Calculated properties

an isolated pair of neutral Ti and As atoms, lowest electronic state found, relative to the separate atoms | scalar-relativistic ωB97M-V (remark: not checked against measurements) | interaction energy (2 Å apart): -1.128 eV
Pca2₁ HfO$_{2}$ with 3.12% Ca on cation sites, compensated by vacancies on 1.56% of O sites, Hf$_{31}$CaO$_{63}$ SQS (one configuration), (111) film strained biaxially by -3%, collective polarization reversal, o-t-o path | r²SCAN+rVV10 (remark: the tetragonal structure is no minimum here, so the path may pass by others) | mean travel of the anions relative to the cations: 0.564 Å | effective charge of an anion over its travel: -1.96 e
reaction PdOBr(g) + e⁻ → PdBr(g) + O⁻(g) | r²SCAN-D4//ωB97X-D3(BJ) (remark: not checked against measurements) | thermochemical threshold energy at 0 K: 1.72 eV
an interstitial H2 molecule in amorphous In-Ga-Zn oxide (In:Ga:Zn = 4:1:1), Fermi level at the conduction band minimum, against H2 gas | DD-PBE0 (remark: a learned potential made the glass; not checked against measurements) | standard deviation over sites beside voids of the formation energy (charge 0, where H2 stays whole): 0.16 eV
gaseous IrF4, name: iridium tetrafluoride | ωB97M-V//ωB97X-D3(BJ) (remark: a ground state's spin is unsure) | change in the cation's energy on relaxing from the neutral's geometry: -0.24 eV
borophosphosilicate glass with three B and two P to 14 Si (modelled as Si28B6P4O75), reaction P-O + H2O → P-OH + H-O of one molecule with one P-O bond, at one 1.58 Å bond picked for a low transition state, with the attacked P bonded to 4 O, and the leaving O to 1 P and 1 Si at an angle of 131° to the bond | r²SCAN on r²SCAN+rVV10 geometries (remark: barely checked against measurements; the glass is a bond-switching model; other bonds change too; probably about 0.2 eV too low, to judge by coupled cluster on molecules; the highest of 3 saddles; the H passes by way of another atom; includes the molecule's move from another atom, where it may react more easily; a higher saddle may lie on the way) | activation barrier (from the molecule's lowest state beside the bond): 1.25 eV
amorphous In-Ga-O with In:Ga = 3:1, In atom (with a share of the trapped electrons; neighbours O at 2.09, 2.26, 2.29 and 2.35 Å; nearest metal Ga at 2.75 Å; 3.53 Å from the defect) at interstitial H (charge -1; as a hydroxyl; nearest metals In at 2.6 Å, Ga at 2.8 Å, Ga at 2.8 Å, In at 2.9 Å and Ga at 3.0 Å) | r²SCAN (remark: such values missed their lab check, which had only other elements; a learned potential made the glass; it may ionize in a larger cell; metals trap two of the electrons, and in HSE06 such forms are almost never as stable as charge +1; the sign means little, as η is near 1) | quadrupole coupling C_Q of ¹¹⁵In: -290 MHz | field-gradient asymmetry η: 0.92
gaseous GaMe2I, name: iododimethylgallium | B2GP-PLYP-D3(BJ)//ωB97X-D3(BJ) (remark: not checked against measurements; probably a little low, as the bonds to iodine come out too short) | anion vertical detachment energy: 1.58 eV
gas-phase reaction Ge(NEtMe)2 → GeH(NEtMe) + MeN=CHMe | r²SCAN-D4//PBE0-D3(BJ) (remark: not checked against measurements) | reaction enthalpy at 298 K: 123.5 kJ/mol
bimolecular gas-phase exchange RhCl(CO)$_{2}$ + SiH$_{2}$Cl$_{2}$ → RhH(CO)$_{2}$ + SiHCl$_{3}$ | transition-state theory with Eckart tunneling on r²SCAN-D4//ωB97X-D3(BJ) (remark: not checked against measurements; overstated, as the saddle lies below the reactants) | log10 of the rate constant in cm³ molecule⁻¹ s⁻¹ (100 °C, high-pressure limit): -9.8 | log10 of the rate constant in cm³ molecule⁻¹ s⁻¹ (200 °C, high-pressure limit): -10.1 | log10 of the rate constant in cm³ molecule⁻¹ s⁻¹ (300 °C, high-pressure limit): -10.8 | log10 of the rate constant in cm³ molecule⁻¹ s⁻¹ (400 °C, high-pressure limit): -11.4
4H-SiC in P6$_{3}$mc, hexagonal, interstitial P atom (P$_{\mathrm{i}}$), at the chemical-potential limit giving the lowest formation energy, Δμ(P) = 0 eV (elemental reference) | r²SCAN with HSE06 band edges (remark: a lower state may be missing; not checked against measurements) | formation energy with Fermi level at valence band top (charge +2): 6.32 eV | formation energy with Fermi level at valence band top (charge +1): 7.09 eV | formation energy with Fermi level at valence band top (charge 0): 9.40 eV | formation energy with Fermi level at valence band top (charge -1): 11.70 eV | formation energy with Fermi level at valence band top (charge -2): 15.24 eV | formation energy with Fermi level in mid gap: 8.66 eV
amorphous InGaZnO4 (cooled at 270 K/ps), O atom (bonded to 1 In, 1 Ga and 1 Zn; to 2 In, 1 Ga and 1 Zn without the defect; 3.98 Å from the defect) at an O vacancy holding one H (charge -1; as H on metal; the missing O was bonded to 2 In and 1 Zn; nearest metals In at 1.9 Å, In at 2.0 Å, In at 2.6 Å, Ga at 3.2 Å and Ga at 3.3 Å) | r²SCAN (remark: such values missed their lab check; a learned potential made the glass; metals trap two of the electrons, and in HSE06 such forms are almost never as stable as charge +1; includes a lasting rearrangement of the glass) | quadrupole coupling C_Q of ¹⁷O: 2.60 MHz | field-gradient asymmetry η: 0.75